Simulation summary

When an N atom (bonded to 2 C and Hf, and to Si of the surface) of intact adsorbed Hf(NEt2)4 on amorphous SiO₂ surface with F at an areal density of 4.1 atoms/nm² (adsorbed at a surface density of 0.69 × 10¹⁴ per cm²) is calculated with PBEsol ΔSCF on r2SCAN+rVV10 geometries (remark: its lab check passed, but had no case like this; one small patch, and a learned potential made the glass; the surface is metastable, as it has a lower form), the N 1s BE (vs. E_vac of the adsorbate-free surface, one-point calibration to experiment) is 404.85 eV. We ran PBEsol ΔSCF on r2SCAN+rVV10 geometries on a surface N atom (bonded to 3 Ga, and to O of the adsorbate; 0.1 Å below the adsorbate-free surface's top heavy atom) beside intact adsorbed O3 on clean GaN(10-10) (adsorbed at a surface density of 1.01 × 10¹⁴ per cm²) (remark: its lab check passed, but had no case like this; at best metastable, as a reacted form is lower) and found that its N 1s BE (vs. E_vac of the adsorbate-free surface, one-point calibration to experiment) is 403.69 eV and its N 1s core-level shift with respect to the substrate line is 1.61 eV. When an N atom (bonded to C and W; one of 2 alike) of intact adsorbed W(NtBu)2(NMe2)2 on hydroxylated m-HfO₂(-111) with terminal and bridging OH coverages of 2.3 and 2.3 nm⁻² (adsorbed at a surface density of 0.57 × 10¹⁴ per cm²) is calculated with PBEsol ΔSCF on r2SCAN+rVV10 geometries (remark: its lab check passed, but had no case like this; at best metastable, as a reacted form is lower), the N 1s BE (vs. E_vac of the adsorbate-free surface, one-point calibration to experiment) is 402.47 eV. When an N atom (in a molecule with no bond to the surface; bonded to H and 2 C) of intact adsorbed pyrrole on clean Cu(111) surface (adsorbed at a surface density of 1.14 × 10¹⁴ per cm²) is calculated with r2SCAN ΔSCF on r2SCAN+rVV10 geometries (remark: its lab check passed, but had no case like this; a charge-transfer final state, so the main line may lie higher), the N 1s binding energy (referenced to the Fermi level, calibrated to one measured line) is 400.51 eV.